Calculated properties

ordered Mg₀.₅Zn₀.₅Sr (space group Fm3̄m) by HSE06 -> bulk elastic modulus 21 GPa
AgInGa4S4Se4 (space group P-42m) by PBEsol -> shear sound speed (polycrystalline) 1.967 km s⁻¹, elastic-constant Debye temperature T_D 228.7 K